Computed values

Compound  Case  Functional  Energy of mixing from HfZrS4 and HfZrSe4 as such sheets [meV/atom]
HfZrSe3S  sheet  GGA-PBEsol  -0.826